Calculated properties

Ba3BiO (Pm-3m, cubic), (211) face by r²SCAN+rVV10 -> E_vac − EF 2.39 eV